Simulation summary

EV93 gives La3AlGa4SnO14 in P3, #143 a mean electron mass of 0.49 electron masses. rev-vdW-DF2 gives Si2Se in P2_1/m, #11 (remark: doubtful: it relaxed to a cell whose proportions differ from the given one's by over 8%) a volume of 22.9 Å³ per atom.